Calculated properties

Compound	Symmetry	System	Functional	Result
rhombohedral Co2 Cu1 Sn4	R-3m	(0001) surface plane, 8.7 Å film	r²SCAN	mean distance to the nearest neighbour 2.549 Å; distance between the film's outermost nuclei 6.873 Å; shortest distance between two atoms 2.492 Å
orthorhombic Ga1 Sr1 Zn1	Imm2	(0 1 0) surface plane, 11.3 Å film	r²SCAN	mean distance to the nearest neighbour 2.792 Å; distance between the film's outermost nuclei 10.62 Å; shortest distance between two atoms 2.503 Å
TiTa5W6	Immm	(001) surface, 20.3 Å film	r²SCAN	mean distance to the nearest neighbour 2.755 Å; distance between the film's outermost nuclei 18.11 Å; shortest distance between two atoms 2.705 Å
orthorhombic As5 P1	Aem2	freestanding sheet, 1 layer	rev-vdW-DF2	mean distance to the nearest neighbour 2.440 Å; height between the outermost atoms 2.553 Å; lattice constant a 3.654 Å; lattice constant b 13.64 Å